First-principles data

the gas-phase dissociative ionization e⁻ + AcOH → HOCO + CH3⁺ + 2 e⁻, parent molecule: acetic acid | PBE0-D3(BJ)//ωB97X-D3(BJ) | thermodynamic threshold energy at 0 K 13.98 eV